compound; space group; case; functional; remark; result
monoclinic HfO₂; -; nearest-neighbor Hᵢ–Oᵢ pair, total magnetic moment 1 μB for q = 0 and 0 μB for q = -1; DD-r2SCAN; "one charge is never the lowest (negative U); such values missed their lab check"; "classical (Franck-Condon) emission energy for radiative electron capture at charge 0 2.70 eV; vertical excitation energy from the defect level to the CBM, initial charge state -1 6.02 eV"
gas-phase dissociative electron attachment e⁻ + Te(NH2)(NEt2) → Te(NEt2)⁻ + NH2; -; -; r2SCAN-D4//ωB97X-D3(BJ); not checked against measurements; Eth (thermochemical, 0 K) 0.40 eV
monoclinic Hf₀.₇₅Zr₀.₂₅O₂, space group P21/c, doped with yttrium (12.5% of cation sites) and containing 3.12% compensating oxygen vacancies; -; fully relaxed Hf₂₁Zr₇Y₄O₆₂ supercell, one special quasi-random structure; HSE; not checked against measurements; theoretical Eg (counting any defect levels) 5.2 eV
amorphous multicomponent oxide with In, Ga and Zn cations in a mole ratio of 1:3:6; -; "Zn atom (neighbours O at 1.86, 1.89 and 1.93 Å; nearest metal Ga at 2.98 Å; 3.65 Å from the defect) at interstitial H (charge +1; as a hydroxyl; nearest metals Zn at 2.2 Å, Zn at 2.4 Å, Ga at 2.4 Å, In at 2.7 Å and Zn at 2.8 Å)"; r²SCAN; "such values missed their lab check; a learned potential made the glass"; "C_Q(⁶⁷Zn) 52.5 MHz; electric field gradient asymmetry parameter 0.27"
polar orthorhombic (Pca21) Hf0.5Zr0.5O2 with Gd on 12.5% of the cation sites and compensating vacancies on 3.12% of the O sites; -; clamped to the polar phase's (111) plane at +2% biaxial strain, in its own lowest orientation, one quasi-random Hf14Zr14Gd4O62 cell; r2SCAN+rVV10; "not checked against measurements; the polar phase is strongly distorted; the best-oriented polar phase is strongly distorted"; film energy relative to the polar orthorhombic phase (Pca2_1) film 0.0 meV per formula unit
θ-TaN(0001), with a full layer of NH in the places of the next N; -; "Ta atom (in Cl3Ta; bonded to 3 Cl, and to 3 N of the surface) of the adsorbed product of the step N-TaCl4* + H → N-TaCl3* + HCl (earlier: TaCl5 binds at N-H and loses Cl as HCl), coverage 1.12 per nm²"; r2SCAN+rVV10; "an idealized termination; the program warned about the relaxation's electronic state; the product may have lower forms"; "distance from Ta to its nearest bonded Cl neighbour 2.39 angstrom; distance from Ta to its farthest bonded Cl neighbor 2.51 angstrom; smallest r(Ta–N) to a substrate atom 1.95 angstrom; d_max(Ta–N) to the surface 2.13 angstrom; height z (z = 0 at the top heavy atom of the adsorbate-free surface) 1.3 angstrom"
interface between SiO₂ and Si(001) in model 2; -; Si dangling bond (backed by three Si, a centre of the Pb family) near the interface, 1.2 Å into the Si from interface 2, total charge 0, reaction: Si-H + NH3 → Si-NH2 + H2; HISS + transition-state theory with a kT/h prefactor; "one path at one site in one model; the bonds that change differ from those named; not checked against measurements"; "common logarithm of the forward rate coefficient in s⁻¹, with zero-point correction, at 125 °C -12.5; common logarithm of the forward rate coefficient in s⁻¹, with zero-point correction, at 400 °C -1.9"
BN; F4̄3m; B knock-on, primary knock-on atom with 4 bonds to N, given 35.7 eV of kinetic energy roughly 3° from [100], 53° from head-on with a bonded neighbor, aimed 0.2 Å wide of the B atom 3.6 Å ahead, one 184-atom simulation at 0 K; r²SCAN; not checked against measurements; E_stored (relaxed defect configuration) 15.49 eV
dissociation of adsorbed SiClI₂ into adsorbed SiClI and I on the Si/Ti-terminated Ti₅Si₃(0001) surface; -; -; r2SCAN+rVV10//rev-vdW-DF2; "not checked against measurements; run without spin, with rev-vdW-DF2's change with spin added; the program warned about an electronic state"; ΔE of reaction with adsorbates at infinite separation -1.52 eV
GaN; -; nearest-neighbor Fe_Ga–Zn_Ga pair, charge -1, spin 5/2, about Cs symmetry, nucleus: Ga with 4 N at 1.91 to 1.96 Å, 3.19 Å from the atom with the most spin, mean of 2 alike; DD-PBE0 on HSE06 geometries; the isotropic part lacks core polarization; "gallium-69 contact hyperfine constant 6.57 MHz; anisotropic part (A∥ − a_iso)/2 of the ⁶⁹Ga hyperfine interaction 0.91 MHz"
gallium zinc oxide (amorphous, 2 Ga per 1 Zn); -; O atom (bonded to 4 Ga at 1.85 to 2.25 Å), quenched, defect-free, sample ID 4; r²SCAN; "such values missed their lab check; a learned potential made the glass; the sign means little, as η is near 1"; "C_Q(¹⁷O) -2.39 MHz; electric field gradient asymmetry parameter 0.97"
one Y interstitial in porous carbon-doped oxide (SiCOH) with a methyl-to-Si ratio of 2/3; -; charge state +2, averaged over the lowest-energy site in each cell; r²SCAN; "this method missed its lab check; the glass is a bond-switching model"; shortest Y–X distance (X = any atom) 2.27 angstrom